formula  space group  theory  hole mass (along a) [m_e]  hole mass (along b) [m_e]  hole mass (along c) [m_e]
BaSi2O2N2  Pbcn  r²SCAN  2.1  2.6  2.8